Task: estimate the r2SCAN+rVV10 result for NaZn2AlTe4 (I-42m).
Answer: V/N 30.8 Å³ per atom

Q: What does r2SCAN with spin–orbit coupling give for the silver magnesium rhodium chloride AgMgRhCl₆ (P3̄1c)?
A: The spin-orbit-induced spin splitting in the valence band is 0.00 meV, the α (VB spin splitting) is 0.00 eV Å, the conduction-band spin splitting Δc is 0.00 meV and the conduction-band spin-splitting coefficient α is 0.00 eV Å.